Simulation summary

Task: estimate the DFT-PBEsol result for a (001) slab of VSnS4 (P21/c) (slab thickness = 12.4 Å).
Answer: density of states within about 0.2 eV of the Fermi level 0.364 states/eV per atom, spin polarisation near the Fermi level 22.52 % and largest spin moment on one atom 1.450 μB

Q: What does PET-MAD-S 1.6 (machine-learned potential) give for AuCu3-type YTl3 (Pm-3m)?
A: The energy of formation is -0.33 eV per atom.